Calculated properties

Within rev-vdW-DF2//r2SCAN+rVV10, the reaction C5H7O2* + H2O → Hacac + OH* at a full inhibitor layer of acetylacetone (enol) (bound by Hacac + OH* → C5H7O2* + H2O; 3.3 per nm²) on non-crystalline HfO2 with 6.7 surface OH groups per square nanometer (simulation cell cross-section 1.19 nm²) (remark: r2SCAN+rVV10 missed its lab check on layers' densities and losses; one patch of a glass that a learned potential made; the gaseous product is hardly bound there) is found to have an E(adsorbed products) − E(separated reactants) of 1.10 eV.

The reaction MoOCl3* + H2 → MoHOCl2* + HCl on amorphous TiO2 with 4.1 OH per nm², carrying the product of O-H* + MoOCl4 → O-MoOCl3* + HCl (1.46 nm² cell, gas at 10 Pa) was studied in transition-state theory on optB88-vdW//r2SCAN+rVV10 (remark: not checked against measurements; an unconfirmed saddle; one patch of a glass that a learned potential made; with estimated vibrations), where its Arrhenius activation energy of the surface reaction starting from the adsorbed state at 250 °C equals 0.75 eV, its base-10 logarithm of the unimolecular rate constant from the adsorbed state in s⁻¹ at 250 °C equals 4.2, its log10 of the reverse rate constant in s⁻¹ at 250 °C equals 12.2 and its base-10 logarithm of the reactive sticking coefficient, 250 °C equals -9.5.

Within HSE06-D3(BJ)//r2SCAN+rVV10, H2 adsorbed on hydroxylated monoclinic ZrO2(-111), with 4.5 bridging OH per nm², carrying the product of Ru(chd)(CO)3 → Ru(chd)(CO)2* + CO (simulation cell cross-section 1.33 nm²) (remark: not checked against measurements) is found to have an adsorption energy of the intact molecule, negative when bound of -0.15 eV.

The reaction Si-H* + RuCp2 → Si-Ru(C5H5)* + CpH (with further changes of bonds; RuCp2 = bis(cyclopentadienyl)ruthenium) on Si0.5Ge0.5(100)-(2×1), with one H on each dimer atom (1.22 nm² cell, gas at 10 Pa) was studied in transition-state theory on rev-vdW-DF2//r2SCAN+rVV10 (remark: this method missed its lab check on sticking probabilities; one random arrangement of the alloy; other bonds change too), where its lg(r_net / s⁻¹) per site, competing pathways excluded, T = 150 °C equals -13.7, its lg(r_net / s⁻¹) per site, competing pathways excluded, T = 250 °C equals -11.0, its lg(r_net / s⁻¹) per site, competing pathways excluded, T = 350 °C equals -9.1 and its lg(r_net / s⁻¹) per site, competing pathways excluded, T = 450 °C equals -7.8.

Tricarbonyl(1,3-cyclohexadiene)ruthenium adsorbed on a full inhibitor layer of 3-hexyne (bound by hexyne → C6H9* + ½ H2; 2.7 per nm²), less one molecule per cell, on Cu (111), bare (simulation cell cross-section 1.48 nm²) was studied in rev-vdW-DF2//r2SCAN+rVV10 (remark: not checked against measurements; the inhibitors move aside, over an unknown barrier), where its adsorption energy of the intact molecule, negative when bound equals -0.70 eV.

The reaction Ru(dmbd)(CO)3 → Ru(dmbd)(CO)2* + CO (Ru(dmbd)(CO)3 = tricarbonyl(2,3-dimethylbutadiene)ruthenium) on La2O3(0001) (hexagonal, hydroxylated, 10.0 OH/nm²) (simulation cell cross-section 1.20 nm²) was studied in ωB97M-V//r2SCAN+rVV10 (remark: r2SCAN+rVV10 missed its lab check on barriers; a lower path may exist; the slab has a lower form; the surface has many forms, and lower ones may exist), where its Ea from the adsorbed state equals 1.58 eV and its transition-state energy referenced to the reactants at infinite separation equals 0.71 eV.

Within r2SCAN+rVV10, the reaction AlH3(NMe3) → AlH3* + NMe3 (AlH3(NMe3) = trihydrido(trimethylamine)aluminium) on non-crystalline SiO2 with 4.1 surface OH groups per square nanometer (simulation cell cross-section 1.45 nm²) (remark: this method missed its lab check on barriers; one patch of a glass that a learned potential made; the saddle may be that of another motion; the slab has a lower form) is found to have an Ea from the adsorbed state of 0.93 eV and a transition-state energy referenced to the reactants at infinite separation of -0.24 eV.

The reaction [C4H9S]* + Mo(MeCp)(CO)2(NO) → MeCp* + [C4H9S]Mo(CO)2(NO) (Mo(MeCp)(CO)2(NO) = dicarbonyl(methylcyclopentadienyl)(nitrosyl)molybdenum) at a full inhibitor layer of butanethiol (bound by BuSH → C4H9S* + ½ H2; 6.1 per nm²) on bare W(110) (1.48 nm² cell) was studied in rev-vdW-DF2//r2SCAN+rVV10 (remark: not checked against measurements; a structure isn't fully relaxed; an inhibitor lifts off the surface, over an unknown barrier; includes a rearrangement of the surface; other bonds change too; the top may be a constrained point on the way into the layer), where its transition-state energy referenced to the reactants at infinite separation equals 4.75 eV.

The reaction Ru(tmm)(CO)3 → Ru(tmm)(CO)2* + CO* (Ru(tmm)(CO)3 = tricarbonyl(trimethylenemethane)ruthenium) at a full inhibitor layer of butyltrihydroxysilane (bound by Si(nBu)(OH)3 → SiC4H11O3* + ½ H2; 5.1 per nm²), less one molecule per cell, on Ru (0001), bare (1.57 nm² surface unit cell, gas-phase pressure of 10 Pa) was studied in transition-state theory on r2SCAN+rVV10 (remark: not checked against measurements; from a constrained structure, not a true saddle; the reference layer relaxed to a lower form; the top may be a constrained point on the way into the layer; with estimated vibrations), where its log10 of the prefactor of the reaction from the adsorbed state in s⁻¹ at 250 °C equals 12.1 and its base-10 logarithm of the unimolecular rate constant from the adsorbed state in s⁻¹ at 250 °C equals 4.3.

The reaction [C2H5S]* + Ru(tmm)(CO)3 → [C2H5S]Ru(tmm)(CO)2* + CO (Ru(tmm)(CO)3 = tricarbonyl(trimethylenemethane)ruthenium) at a full inhibitor layer of diethyl disulfide (bound by Et2S2 → 2 C2H5S*; 2.8 per nm²) on pristine (100) surface of TiN (1.78 nm² surface unit cell, gas-phase pressure of 10 Pa) was studied in transition-state theory on rev-vdW-DF2//r2SCAN+rVV10 (remark: not checked against measurements; a higher saddle may lie on the way; from a constrained structure, not a true saddle; other bonds change too; with estimated vibrations), where its log10 of the reverse rate constant in s⁻¹ at 250 °C equals 5.6.

Within ωB97M-V//r2SCAN+rVV10, the reaction N-H* + Hf(NMe2)4 → N-Hf(NMe2)3* + HNMe2 (Hf(NMe2)4 = tetrakis(dimethylamido)hafnium) at a full inhibitor layer of benzoic acid (bound by PhCOOH + NH2* → C7H5O2* + NH3; 4.3 per nm²), less one molecule per cell, on amorphous Si3N4, surface groups: 4.3 NH2/nm² + 4.3 NH/nm² (simulation cell cross-section 1.16 nm²) (remark: not checked against measurements; its edge-sharing tetrahedra may be unusually reactive; one patch of a glass that a learned potential made; the slab has a lower form) is found to have an E(adsorbed products) − E(separated reactants) of 1.78 eV and a ΔE_rxn (separated reactants → separated products) of 0.43 eV.

The reaction C2H5O* + H2O → EtOH + OH* at a full inhibitor layer of ethanol (bound by EtOH + OH* → C2H5O* + H2O; 5.7 per nm²) on wurtzite CoO(0001) with 5.7 bridging OH per nm² (a model of cobalt's native oxide) (1.40 nm² cell) was studied in optB88-vdW//r2SCAN+rVV10 (remark: r2SCAN+rVV10 missed its lab check on layers' densities and losses; the reference surface relaxed to a lower form; this method nearly closes the oxide's gap), where its transition-state energy referenced to the reactants at infinite separation equals -0.19 eV, its E(adsorbed products) − E(separated reactants) equals -0.40 eV, its ΔE_rxn (separated reactants → separated products) equals 0.31 eV and its product desorption energy equals 0.71 eV.

Within rev-vdW-DF2//r2SCAN+rVV10, the reaction [C5H14NSi]* + CoCp(CO)2 → C5H5* + [C5H14NSi]Co(CO)2* (CoCp(CO)2 = dicarbonyl(cyclopentadienyl)cobalt) at a full inhibitor layer of (dimethylamino)trimethylsilane (bound by SiMe3(NMe2) → SiC5H14N* + ½ H2; 2.0 per nm²) on Co (0001), bare (simulation cell cross-section 1.47 nm²) (remark: not checked against measurements; from a constrained structure, not a true saddle) is found to have a transition-state energy referenced to the reactants at infinite separation of 1.45 eV and an Ea from the adsorbed state of 3.02 eV.

H2 adsorbed on amorphous MoO3 with 4.1 OH per nm² (a model of molybdenum's native oxide), carrying the product of O-H* + Ru(C6H6)(chd) → O-Ru(C6H6)(chd·H)* (1.46 nm² cell) was studied in HSE06-D3(BJ)//r2SCAN+rVV10 (remark: not checked against measurements; one patch of a glass that a learned potential made; the precursor's own reaction is doubtful), where its adsorption energy of the intact molecule, negative when bound equals -0.17 eV.

The initial uptake of bis(N,N'-diisopropylacetamidinato)manganese with no inhibitor on adsorbate-free TiN(100) versus a-Si3N4 with coverages of 4.3 NH2 nm⁻² and 4.3 NH nm⁻² (precursor pressure of 10 Pa) was studied in transition-state theory on r2SCAN+rVV10 (no better than guessing on published processes) (remark: this method missed its lab check on sticking probabilities; first steps on ideal surfaces, not a film's selectivity; one patch of a glass that a learned potential made; the limits are for a further step that takes 1 s or no time; the slab has a lower form; this approach missed its lab check on selectivity; uptake on Si3N4 may be too high; uptake on TiN(100) may be too high), where its lower limit of log10 of the uptake rate on TiN(100) over that on Si3N4 at 350 °C equals -0.6 and its upper limit of the common logarithm of the ratio of the uptake rate on the (100) surface of TiN to that on Si3N4 at 350 °C equals 1.4.

Within HSE06-D3(BJ)//r2SCAN+rVV10, the reaction O-[C3H9Si]* + HfCl4 → O-HfCl3* + [C3H9Si]Cl at a full inhibitor layer of (dimethylamino)trimethylsilane (bound by SiMe3(NMe2) + H* → SiC3H9* + C2H7N; 3.4 per nm²) on Si(100)-(2×1):OH,H (one pair per dimer, OH confined to one side of the dimer row) (simulation cell cross-section 1.18 nm²) (remark: not checked against measurements; from a constrained structure, not a true saddle) is found to have a transition-state energy referenced to the reactants at infinite separation of 2.94 eV and an Ea from the adsorbed state of 3.35 eV.

Within optB88-vdW//r2SCAN+rVV10, the reaction [O]* + MoF6 → F* + [O]MoF5* at a full inhibitor layer of acetic acid (bound by AcOH → C2H3O* + O* + ½ H2; 3.9 per nm²) on Mo (110), bare (simulation cell cross-section 1.54 nm²) (remark: not checked against measurements; other bonds change too) is found to have an E(adsorbed products) − E(separated reactants) of -1.78 eV.

Within r2SCAN+rVV10, the reaction MoF6 → MoF5* + F* on bare Rh(111) (0.99 nm² cell) (remark: r2SCAN+rVV10's magnetism here may be an artefact) is found to have a dTS(Mo–F) of the bond cleaved in the reaction of 2.61 Å, a lower limit of the transition-state imaginary frequency of 81 1/cm and a ΔE_ZPE of the transition state with respect to the isolated reactants of -0.04 eV.

Within transition-state theory on r2SCAN+rVV10 (no better than guessing on published processes), the initial uptake of tricarbonyl(trimethylenemethane)ruthenium with no inhibitor on bare WC(0001), ending in W versus amorphous SiO2 with 4.1 OH per nm² (precursor at 10 Pa) (remark: this method missed its lab check on sticking probabilities; first steps on ideal surfaces, not a film's selectivity; one patch of a glass that a learned potential made; the limits are for a further step that takes 1 s or no time; the reference surface relaxed to a lower form; the slab has a lower form; this approach missed its lab check on selectivity; uptake on WC(0001) may be too high) is found to have a lower limit of log10 of the uptake rate on WC(0001) over that on SiO2 at 250 °C of 7.3, a lower limit of log10 of the uptake rate on WC(0001) over that on SiO2 at 350 °C of 7.0, an upper limit of the common logarithm of the ratio of the uptake rate on the (0001) surface of WC to that on SiO2 at 250 °C of 8.8 and an upper limit of the common logarithm of the ratio of the uptake rate on the (0001) surface of WC to that on SiO2 at 350 °C of 10.3.

Within optB88-vdW//r2SCAN+rVV10, the reaction O-H* + Ru(EtCp)2 → O-Ru(EtCp)* + EtCpH (Ru(EtCp)2 = bis(ethylcyclopentadienyl)ruthenium) on GaN(0001), with OH on three in four of the top Ga atoms and H2O on the rest (1.05 nm² cell) (remark: not checked against measurements; the polar slab has an unscreened field; the slab has a lower form) is found to have an E(adsorbed products) − E(separated reactants) of 0.55 eV and a ΔE_rxn (separated reactants → separated products) of 0.58 eV.